Compound & Space group & System & measured & Theory & Remark & Result \\
\hline
intermediate in the gas-phase formation of WO(CH$_{3}$)$_{4}$ and Al(CH$_{3}$)$_{2}$F from WO(CH$_{3}$)$_{3}$F and Al(CH$_{3}$)$_{3}$ via ligand exchange & - & singlet, with both the old and the new bonds & - & ωB97X-D3(BJ) (ωB97X-V for some structures) & - & entropy at 298 K and 1 bar relative to the separated reactants -214.9 J/(mol K) \\
GaN:As (P6_3mc, N_As = 6.1×10²⁰ cm⁻³, substitutional on 1.39% of the N sublattice) & - & periodic array of neutral dopants, at the undoped r2SCAN lattice, no spin-orbit coupling & - & TASK on r²SCAN geometries & not checked against measurements & shift of the valence band edge on doping (aligned at the host's cores) 0.057 eV; spectral weight kept by the valence band edge 94 %; share of the valence band edge on As 9.0 %; shift of the conduction band edge on doping (aligned at the host's cores) 0.034 eV; spectral weight kept by the conduction band edge 98 %; share of the conduction band edge on As 0.4 % \\
bilayer of HfSSe (Se-Hf-S from the bottom) on HfSSe (S-Hf-Se from the bottom) in AbC AbC stacking & - & sites lettered from the bottom, anions in capitals & - & rev-vdW-DF2 with spin-orbit coupling & not checked against measurements & valence band maximum relative to the vacuum above (at Γ) -5.745 eV; share of the valence band maximum on layer 1 from the bottom 50 %; share of the valence band maximum on layer 2 from the bottom 50 %; conduction band minimum relative to the vacuum above (at M) -5.241 eV; share of the conduction band minimum on layer 1 from the bottom 50 %; share of the conduction band minimum on layer 2 from the bottom 50 % \\
hydrogen interstitial (H_i) in amorphous In-Y oxide with In:Y = 5:1 & - & charge +1, as a hydroxyl whose O is bonded to In at 2.12 Å, In at 2.28 Å, In at 2.28 Å, with the next O 2.09 Å from H & - & DFT (r2SCAN) & a learned potential made the glass; this method's wavenumbers just missed their lab check & harmonic O-H stretch wavenumber 3444 cm-1; O-H bond length 0.981 Å; Bader charge of H 0.59 e \\
3C-SiC & F-43m & W on Si's site, net spin 1 μB at charge +1 and 2 μB at charge 0 & SiC (4H, P63mc): defect level below the conduction band = 1.45 eV (for W, deep donor (+/0), approximate optical photoionization threshold, photo-induced absorption threshold) & HISS & this method missed its lab check & transition level above valence band (+1/0) 1.97 eV; transition level below conduction band (+1/0) 0.78 eV \\
amorphous Ga2O3 & - & O atom (bonded to 3 Ga; to 4 Ga without the defect; 2.35 Å from the defect) at an O vacancy (charge 0; the missing O was bonded to 4 Ga; nearest metals Ga at 2.0 Å, Ga at 2.1 Å, Ga at 2.3 Å, Ga at 2.3 Å and Ga at 3.1 Å) & - & DFT (r2SCAN) & not checked against measurements; a learned potential made the glass; with the core hole its sign may differ & initial-state O 1s binding-energy shift (relative to its element's mean in the defect-free film) 0.33 eV; initial-state O 1s binding-energy shift (relative to the same atom without the defect) 0.46 eV \\
amorphous In-Ga-Zn oxide (In:Ga:Zn = 1:1:4) & - & O atom (bonded to 2 Ga and 1 Zn; 2.76 Å from the defect) at interstitial H (charge +1; as a hydroxyl; nearest metals Zn at 2.4 Å, Zn at 2.4 Å, Zn at 2.5 Å, Zn at 2.7 Å and In at 2.7 Å) & - & DFT (r2SCAN) & not checked against measurements; a learned potential made the glass; without the cell's charged background, about 0.2 eV higher per unit of positive charge; with the core hole its sign may differ & initial-state O 1s binding-energy shift (relative to its element's mean in the defect-free film) 0.37 eV; initial-state O 1s binding-energy shift (relative to the same atom without the defect) 0.03 eV \\
(101) surface of α-cristobalite SiO$_{2}$ with 4.9 chlorine atoms per square nanometer & - & etch step (*O)2SiCl2 + HCl(g) → (*O)SiCl3 + *OH (HCl breaking the Si-O back bond; once the site has reacted with 1 HCl), 1.63 nm² cell & - & transition-state theory on HSE06-D3(BJ)//r²SCAN+rVV10 with a CCSD(T) cluster correction & r2SCAN+rVV10 missed its lab check on barriers & log10 of the rate of crossing the barrier in s⁻¹ (from the gas at 1 Torr, per free site, 25 °C) -27.4; log10 of the rate of crossing the barrier in s⁻¹ (from the gas at 1 Torr, per free site, 250 °C) -14.9; log10 of the rate of crossing the barrier in s⁻¹ (from the gas at 1 Torr, per free site, 600 °C) -8.1; log10 of the rate constant of crossing the barrier in s⁻¹ (from the adsorbed state, 25 °C) -20.0 \\
initially bare monoclinic HfO2(-111), after replacing 6.9 O per nm² by 2 Br each & - & 1.31 nm² cell & - & r²SCAN+rVV10 & a rebuilt layer, which a real surface needn't reach & highest occupied level of the slab's upper half (relative to vacuum) -7.49 eV; lowest unoccupied level of the slab's upper half (relative to vacuum) -4.70 eV \\
outward hopping of O atoms at the IrAl(110) surface with Al/Ir termination & - & the most weakly bound atom of an adsorbed layer of 5.9 O atoms/nm² (3 per cell), with the others left on the surface, from its most stable site up to 2.15 Å deep to that on the surface & - & r²SCAN+rVV10 + harmonic transition-state theory on rescaled rev-vdW-DF2 geometries and vibrations & not checked against measurements; metastable, as a structure with another adatom moved lies lower; rough, as the saddle is mainly a motion of other atoms; the saddle leads to a state with another adatom moved & log10 of the rate constant in s⁻¹ (200 °C) 11.9; log10 of the rate constant in s⁻¹ (300 °C) 12.1; log10 of the rate constant in s⁻¹ (400 °C) 12.2 \\
Ru at the coherent interface of Ir(111) with Ru(0001) & - & one solute atom per 0.77 nm², matched at 1:1 surface cells, rotated by 0°, Ru strained by 0.5% and 0.5% & - & RPBE & the same calculation in r2SCAN missed its lab check; an idealized interface, with no sites tried inside the Ru; the conductor would break within itself first & Rice-Wang change in the work of separation per solute atom (negative if embrittling) (solute on the Ir fracture surface) -0.14 eV \\
luzonite-type Ga$_{3}$AlAs$_{4}$ & - & substitutional Pb impurity at the Ga site, an ordered alloy, with the pure elements as reservoirs & - & hybrid DFT (HSE06) & not checked against measurements & formation energy with Fermi level in mid gap 1.77 eV; most stable charge with Fermi level in mid gap 1 e; formation energy with Fermi level at valence band top (charge +1) 0.94 eV; formation energy with Fermi level at valence band top (charge 0) 2.29 eV; formation energy with Fermi level at valence band top (charge -1) 3.95 eV \\